Q: What does r²SCAN+rVV10 give for ZnCN2 [I-42d]?
A: The magnetization M is 0.00 μB per atom.

Task: estimate the hybrid DFT (HSE06) result for LuTeI [Pmmn].
Answer: computed direct band gap 1.99 eV

Task: estimate the DFT (r2SCAN) result for CaCuAs [P-6m2].
Answer: computed VBM–CBM gap 0.00 eV

Q: What does DFT (r2SCAN) give for WMoZn2C [P3m1]?
A: The E_form is 0.05 eV per atom.

Task: estimate the DFT (r2SCAN) result for MgNiAs [Pnma].
Answer: magnetization M 0.00 μB per atom

Task: estimate the band alignment in G0W0 (on r²SCAN's bands) result for the (10-11) surface of PbSi2O6 [P-31m].
Answer: E_vac − E_VBM at the G0W0 level 9.47 eV and G0W0 electron affinity of the most stable surface 6.21 eV

Task: estimate the r²SCAN result for Tl-doped Si (10^20.4 cm⁻³) grown at 1200 °C.
Answer: log₁₀(p/cm⁻³) 20.40, acceptor depth 0.122 eV and base-10 logarithm of the compensating charge per cubic centimeter 14.78

Task: estimate the DFT (r2SCAN) result for TlAcThN2 [I4mm].
Answer: E_form -1.22 eV per atom

Q: What does DFT (r2SCAN) give for Mg2Rh2PdSn4 [I-4m2]?
A: The magnetization M is 0.00 μB per atom.

Task: estimate the DFT (r2SCAN) result for ZrCu5Al7H [Cm].
Answer: atomic volume 13.3 Å3/atom

Q: What does r²SCAN+rVV10 give for Ag3TaSe4 [P-43m]?
A: The mass density is 5.85 g/cm3, the formation energy with respect to competing phases is 11 meV/atom and the atomization energy per atom is 4.01 eV per atom.

Task: estimate the r²SCAN+U ΔSCF, scaled to measurement result for CaCN2 [R-3m].
Answer: absorption energy E_abs of the lowest Eu²⁺ 4f→5d transition 2.49 eV and Eu²⁺ 5d–4f emission energy 1.93 eV

Task: estimate the DFT (r2SCAN) result for Y2CF2 [P-3m1].
Answer: mass density 5.14 g/cm3, formation energy with respect to competing phases -106 meV/atom and atomization energy per atom 6.22 eV per atom

Task: estimate the band alignment (HSE06, as a correction to r²SCAN+rVV10) result for the (100) surface of monoclinic Ga2O3 (against: GaAs).
Answer: HSE06 CBO vs. GaAs 0.02 eV, E_v(GaAs) − E_v at the HSE06 level 2.78 eV and minimum band offset relative to GaAs (HSE06) 0.02 eV

Q: What does DFT (PBE) give for Ca3Au4 [Immm]?
A: The atomic volume is 25.1 Å3/atom.

Q: What does DFT (r2SCAN) give for Sr2MgGe2O7 melilite?
A: The E_form is -2.61 eV per atom.